First-principles data

r2SCAN gives the (11-20) face of trigonal Mg2Rh3Te in P-3m1 (top layer Mg2Rh3Te, then Mg2Rh3Te) a sphere-integrated magnetisation of the outermost rhodium atoms of 0.00 Bohr magnetons. r2SCAN with HSE06 band edges gives substitutional chromium on the germanium site in tetragonal ordered CdGe0.5Si0.5P2 in I-4 (in the growth limit that most favours this defect) a formation energy (E_F = E_g/2) of 1.21 eV. HSE06 predicts that Zr on Al's site next to Zr on Al's site in α-Al2O3 in R-3c has a binding energy of the complex for (Zr_{Al}–Zr_{Al})²⁺ from Zr_{Al}¹⁺ + Zr_{Al}¹⁺ (energy cost of separating the pair) of -0.31 eV, a binding energy of the complex for (Zr_{Al}–Zr_{Al})¹⁺ from Zr_{Al}⁰ + Zr_{Al}¹⁺ (energy cost of separating the pair) of 0.91 eV, a binding energy of the complex for (Zr_{Al}–Zr_{Al})⁰ from Zr_{Al}⁰ + Zr_{Al}⁰ (energy cost of separating the pair) of 1.50 eV, a binding energy of the complex for (Zr_{Al}–Zr_{Al})¹⁻ from Zr_{Al}¹⁻ + Zr_{Al}⁰ (energy cost of separating the pair) of 2.29 eV and a binding energy of the complex for (Zr_{Al}–Zr_{Al})²⁻ from Zr_{Al}¹⁻ + Zr_{Al}¹⁻ (energy cost of separating the pair) of 1.93 eV. r2SCAN with HSE06 band edges predicts that substitutional tellurium on the antimony site in half-Heusler TbPtSb (in the growth limit that most favours this defect) (remark: further charges may be stable) has a formation energy (E_F = E_g/2) of 0.67 eV. PBE0 gives C on O's site next to Hf on In's site in bixbyite In2O3 in Ia-3 (remark: at or just beyond a band edge in HSE06) a charge-state transition level (0/1-) referenced to the VBM of 3.20 eV and a charge-state transition level (0/1-) under the CBM of 0.10 eV. r2SCAN with HSE06 band edges predicts that an oxygen-site vacancy in bromellite (beryllium oxide) (remark: further charges may be stable) has a PL band width W(300 K) for electron capture by the +1 state of 0.96 eV. HSE06 predicts that substitutional vanadium on the molybdenum site in monoclinic BaMoO3(SeO3) in P2_1/c has a charge-state transition level (3+/1+) referenced to the VBM of 1.24 eV, a charge-state transition level (3+/1+) under the CBM of 3.19 eV, a charge-state transition level (1+/1-) referenced to the VBM of 1.96 eV and a charge-state transition level (1+/1-) under the CBM of 2.47 eV. r2SCAN predicts that a random substitutional alloy of Co21Ga1.5Hf0.5B6 in Fm-3m has a mean magnitude of m_s(Co) inside atomic spheres of 1.37 Bohr magnetons, a mean magnitude of m_s(Hf) inside atomic spheres of 0.16 Bohr magnetons and a mean magnitude of m_s(B) inside atomic spheres of 0.09 Bohr magnetons. r2SCAN gives the (001) face of triclinic Sr2AgIrO6 in P-1 (top layer O, then O and AgIrO, from the bulk band edges) an E_vac − E_VBM of 6.1 eV. PBE0 gives P on Si's site next to a vacancy of Si in beta-Si3N4 in P63/m (remark: P_Si–v_Si can rearrange into a lower defect; v_Si(-4) may not be converged; v_Si can rearrange into a lower defect) a binding energy of the complex for (P_{Si}–V_{Si})³⁻ from P_{Si}¹⁺ + V_{Si}⁴⁻ (energy cost of separating the pair) of 2.90 eV. r2SCAN+U predicts that the (201) face of orthorhombic Mg3VO4 in Cmmm (top layer Mg3VO4, then Mg3VO4) has an empty surface state depth below E_C of 1.31 eV and a tensile surface stress τ averaged over in-plane directions of 3.1 N/m. r2SCAN predicts that the (11-20) face of hexagonal Y3Zr3CuTe2 in P-62m (top layer Zr, then 2 Y and CuTe2) has a vacuum work function of 3.1 eV. r2SCAN+rVV10 gives triclinic NaAg2IrBr8 in P-1 an E_f of -0.6 eV/atom. r2SCAN predicts that Au and In on each other's sites in SrAuIn in Pnma (charge: 0) has a close anti-site pair energy of 0.57 eV. r2SCAN with HSE06 band edges predicts that substitutional titanium on the tantalum site in tetragonal barium yttrium tantalate in I4/m has a charge-state transition level (1+/0) referenced to the VBM of 0.95 eV, a charge-state transition level (1+/0) under the CBM of 4.11 eV, a charge-state transition level (0/1-) referenced to the VBM of 0.98 eV, a charge-state transition level (0/1-) under the CBM of 4.08 eV, a charge-state transition level (1-/2-) referenced to the VBM of 5.00 eV and a charge-state transition level (1-/2-) under the CBM of 0.07 eV. HSE06 predicts that the (001) face of tetragonal Pb3SnTe4 in P4/mmm (top layer PbTe, then PbTe and SnTe, from the bulk band edges) has an E_vac − E_VBM of 4.3 eV. HSE06 gives substitutional magnesium on the copper site in monoclinic Cu2SiSe3 in Cc (4a site at (0, 0.09, 0)) a charge-state transition level (1+/0) referenced to the VBM of 1.38 eV and a charge-state transition level (1+/0) under the CBM of 0.01 eV. r2SCAN predicts that the (01-12) face of rhombohedral Ag3PdF8 in R-3m (top layer F, then 2 Ag) has a vacuum work function of 6.5 eV. HSE06 gives the (11-1) face of monoclinic bismuth indate in C2/c (top layer O, then BiO, from the bulk band edges) an electron affinity (EA) of 3.3 eV. r2SCAN gives an excess electron self-trapped as a small polaron in tetragonal BeZnSn2As4 in I-4 (remark: no self-trapped carrier was found) a polaron self-trapping energy of 0.00 eV. r2SCAN+rVV10 gives the (130) face of orthorhombic C10H8N6Se2Zn in Cmce (top layer H, then HSe, 2 C (out of C4H2N), N, C, CH (out of C4H2N), H, N, Zn, HSe, C3HN (out of C4H2N), N, C, N, C3H2N (out of C4H2N), Se (out of HSe), H, N, Zn, N and HSe, from the bulk band edges) an E_vac − E_VBM of 6.0 eV. r2SCAN+rVV10 with HSE06 band edges predicts that the bromine self-interstitial in orthorhombic SrThBr6 in Pmma has a full width at half maximum of the emission band at 300 K for hole capture at charge -1 of 0.46 eV. r2SCAN with HSE06 band edges gives substitutional gallium on the germanium site in trigonal potassium hexafluorogermanate in P-3m1 (remark: further charges may be stable) a PL band width W(300 K) for electron capture by the 0 state of 1.03 eV. r2SCAN gives the (101) face of orthorhombic SrSmCuS3 in Pnma (top layer Cu, then half a plane of S and S, from the bulk band edges) (remark: 4f levels left out) an E_vac − E_VBM of 5.7 eV.